Computed values

Within PBEsol, O diffusion along the coincidence interface of W(001) with TiN(001) (matched at 8:9 surface cells, rotated by 45°, TiN strained by -0.2% and -0.2%) (remark: the same calculation in r2SCAN missed its lab check; an idealized interface) is found to have a solute segregation energy from the preferred site in bulk tungsten (negative for binding) of -3.72 eV.
F-decorated Σ3 (112)[1-10] coherent twin boundary of bcc W (1.36 solute atoms per nm²) was studied in RPBE (remark: the same calculation in r2SCAN missed its lab check), where its E_seg at the most stable site (reference: most stable site in bulk W, negative = bound) equals -1.04 eV.